DFT results

LDA predicts that an ultrathin sheet of V2PdS2Se4 (space group C2/m) (1L) (remark: doubtful: it includes the strain energy of another functional's geometry) has a formation energy of -0.61 eV per atom.

r²SCAN predicts that ScLa3O6 (space group R-3) has a formation energy of -3.78 eV per atom.